r2SCAN+rVV10 gives LiSbF6 (Fm-3m) a formation energy per atom of -2.7 eV per atom.